First-principles data

[r2SCAN + SOC] monoclinic Sr2LaRuO6 (C2/m, No. 12): orbital moment of Ru with magnetisation in the [−0.12 1 0.03] direction = -0.020 μ_B, orbital moment of Ru with magnetisation in the [1 0.24 0.94] direction = -0.017 μ_B
[r2SCAN + SOC] rhombohedral Fe3Ge2 (R-3m, No. 166): m_orb(Fe) for M ∥ c = 0.054 μ_B, Fe orbital magnetic moment (spin quantization axis along a) = 0.052 μ_B
[r2SCAN + SOC] orthorhombic C12H12GdNaO12 (C222_1, No. 20): Gd orbital moment for magnetization along the b axis = 0.015 μ_B, m_orb(Gd) for M ∥ c = 0.014 μ_B
[r2SCAN + SOC] CrPd6Bi (P4/mmm): m_orb(Cr) for M ∥ c = 0.038 μ_B, m_orb(Bi) for M ∥ c = 0.004 μ_B, m_orb(Cr) for M ∥ [110] = 0.033 μ_B, m_orb(Bi) for M ∥ [110] = 0.004 μ_B